Calculated properties

WAlN2 (space group P3m1), neutral Vac_Al (site 1 of 2), simulation box of 32 atoms
functional: r²SCAN+SOC
density of states within about 0.4 eV of the Fermi level: 0.263 states/eV per atom

Sc2Ru3In (space group Cmmm), neutral Vac_Sc, simulation box of 24 atoms
functional: vdW-DF-cx
density of states within about 0.4 eV of the Fermi level: 0.825 states/eV per atom

HfFeNiSi2 (space group I-4m2), Zn_Si, 1/10 substitution
functional: PBEsol
density of states within about 0.4 eV of the Fermi level: 0.617 states/eV per atom

Nb2AlC MAX phase, Sb_Al, 1/8 substitution
functional: PBEsol
density of states within about 0.4 eV of the Fermi level: 0.382 states/eV per atom

Co2Pt2NiRh2 (space group Pm)
functional: BEEF-vdW
density of states within about 0.4 eV of the Fermi level: 1.333 states/eV per atom
spin polarisation near the Fermi level: -28.94 %
largest spin moment on one atom: 1.890 μB

Ag9PdCu6 (space group Pm), close pair
functional: SG4
density of states within about 0.4 eV of the Fermi level: 0.293 states/eV per atom

HfZrO (space group P3m1)
functional: r2SCAN
density of states within about 0.4 eV of the Fermi level: 0.256 states/eV per atom

SrMg4In8 (space group C2/m), neutral In vacancy (14-fold site), 26-atom cell
functional: HSE06
density of states within about 0.4 eV of the Fermi level: 0.369 states/eV per atom

Zr2V3Al (space group R-3m), Sn substituting for Al, 1 in 4
functional: HSE06
density of states within about 0.4 eV of the Fermi level: 1.122 states/eV per atom

SrCa2Pt9 (space group C2/m), Mg_Ca, 1/6 substitution
functional: BEEF-vdW
density of states within about 0.4 eV of the Fermi level: 0.586 states/eV per atom

Cu3Zn (space group C2/m), neutral Vac_Cu (site 2 of 3), simulation box of 32 atoms
functional: PBEsol
density of states within about 0.4 eV of the Fermi level: 0.270 states/eV per atom

BaAuZn2Ga (space group I4mm)
functional: HSE06
density of states within about 0.4 eV of the Fermi level: 0.404 states/eV per atom

Ca3MgPd8 (space group Cm)
functional: r2SCAN
density of states within about 0.4 eV of the Fermi level: 0.492 states/eV per atom

La3Rh9P2 (space group P-3m1)
functional: HSE06
density of states within about 0.4 eV of the Fermi level: 0.504 states/eV per atom

Y2Rh5P2 (space group P4/mmm), neutral H interstitial, 36-atom cell
functional: BLYP
density of states within about 0.4 eV of the Fermi level: 0.450 states/eV per atom

TaSiGe (space group P3112)
functional: SCAN
density of states within about 0.4 eV of the Fermi level: 0.298 states/eV per atom
energy of mixing from TaSi2 and TaGe2 in the P6422 structure: 22.90 meV/atom